Simulation summary

fluorinated α-Al2O3 (0001) surface with an F coverage of 10.2 nm⁻², reaction Al* + 3 F* + 3 SiI4(g) → Al vacancy + AlI3(g) + 3 SiFI3(g) at a top Al atom (originally bonded to 3 F and 3 O), in a rebuilt form of the surface, 1.37 nm² cell | ωB97M-V//r²SCAN+rVV10 (remark: r2SCAN+rVV10 missed its lab check on which materials etch; the starting site has a lower form; the surface has many rebuilt forms, and lower ones may exist) | overall reaction energy per atom removed: 3.82 eV
5-fold site of α-AlF3(01-12), reaction Al* + 3 F* + 3 SiI4(g) → Al vacancy + AlI3(g) + 3 SiFI3(g) at a top Al atom (originally bonded to 5 F), 1.92 nm² cell | rev-vdW-DF2//r²SCAN+rVV10 (remark: r2SCAN+rVV10 missed its lab check on which materials etch) | overall reaction energy per atom removed: 4.27 eV
HfF4(100), reaction Hf* + 4 F* + 2 NH3(g) → Hf vacancy + HfF4(NH3)2(g) at a top Hf atom (originally bonded to 6 F), 1.52 nm² cell | r²SCAN+rVV10 (remark: not checked against measurements) | overall reaction energy per atom removed: 1.60 eV
fluorine-passivated β-Ga2O3(010) with 11.6 fluorine atoms per nm², reaction Ga* + 3 F* + pyridine(g) → Ga vacancy + GaF3(py)(g) (py = pyridine) at a top Ga atom (originally bonded to 3 F and 2 O), 1.37 nm² cell | rev-vdW-DF2//r²SCAN+rVV10 (remark: not checked against measurements; the surface is metastable, as it has a lower form) | overall reaction energy per atom removed: 2.31 eV
β-ZrF4(100), reaction Zr* + 4 F* + H(Me2amd)(g) → Zr vacancy + ZrF3(Me2amd)(g) + HF(g) (Me2amd = N,N'-dimethylacetamidinate) at a top Zr atom (originally bonded to 6 F), 1.54 nm² cell | r²SCAN+rVV10 (remark: this method missed its lab check on which materials etch) | overall reaction energy per atom removed: 3.75 eV
amorphous HfO2 with 6.7×10¹⁴ F atoms/cm², reaction Hf* + 4 F* + pyridine(g) → Hf vacancy + HfF4(py)(g) (py = pyridine) at a top Hf atom (originally bonded to 5 F and 1 O), 1.19 nm² cell | HSE06-D3(BJ)//r²SCAN+rVV10 (remark: not checked against measurements; one patch of a glass that a learned potential made; the surface is metastable, as it has a lower form) | overall reaction energy per atom removed: 2.86 eV
fluorine-terminated bixbyite-type In2O3(111) with a F surface density of 3.4 nm⁻², reaction In* + 3 F* + 3 SiCl4(g) → In vacancy + InCl3(g) + 3 SiFCl3(g) at a top In atom (originally bonded to 3 O and 3 F), 1.78 nm² cell | r²SCAN+rVV10 (remark: this method missed its lab check on which materials etch) | overall reaction energy per atom removed: 3.17 eV
CoCl2(10-14), reaction Co* + 2 Cl* + DME(g) → Co vacancy + CoCl2(DME)(g) (DME = 1,2-dimethoxyethane) at a top Co atom (originally bonded to 5 Cl), 1.49 nm² cell | ωB97M-V//r²SCAN+rVV10 (remark: not checked against measurements) | overall reaction energy per atom removed: 1.60 eV
glassy HfF4, reaction Hf* + 4 F* + 4 HI(g) → Hf vacancy + HfI4(g) + 4 HF(g) at a top Hf atom (originally bonded to 6 F), 1.39 nm² cell | rev-vdW-DF2//r²SCAN+rVV10 (remark: r2SCAN+rVV10 missed its lab check on which materials etch; one site of one small amorphous model) | overall reaction energy per atom removed: 3.66 eV